DFT results

We ran DFT (r2SCAN) on the V_Ti–S complex in titanium monosilicide (TiSi) (space group Pnma, No. 62) (S coordinated by 1 Si and 4 Ti, host Si displaced from the lattice sites) (remark: not checked against measurements) and found that its vacancy trapping energy of interstitial sulfur neglecting zero-point energy (positive when trapping is favorable) is 3.04 eV and its ZPE-corrected binding energy of interstitial sulfur to the vacancy (positive for attraction) is 3.05 eV. We ran RPBE on S trapped at a vacancy in Ni (space group Fm-3m) (ferromagnetic, S next to 12 Ni) (remark: not checked against measurements) and found that its vacancy trapping energy of interstitial sulfur neglecting zero-point energy (positive when trapping is favorable) is 2.60 eV and its ZPE-corrected binding energy of interstitial sulfur to the vacancy (positive for attraction) is 2.66 eV. We ran PBEsol on rescaled r²SCAN geometries on S trapped at a vacancy of C in WC (space group P-6m2) (S next to 6 W and 8 C) (remark: not checked against measurements) and found that its vacancy trapping energy of interstitial sulfur neglecting zero-point energy (positive when trapping is favorable) is 7.62 eV and its vacancy trap binding energy for the sulfur interstitial (attraction positive, r2SCAN ZPVE included) is 7.61 eV.